First-principles data

Formula & Space group & Case & Functional & Result \\
\hline
K2PdS2 & Cmc21 & - & DFT-PBEsol & electron effective mass 0.74 mₑ \\
Y$_{2}$C$_{3}$N$_{6}$ & No. 12 & +2% uniaxial deformation along [010] & DFT-HSE06 & calculated lowest direct bandgap 3.832 eV; ΔE vs. the undeformed cell 1.488 meV per atom; σ (uniaxial, tension positive) 2.066 GPa \\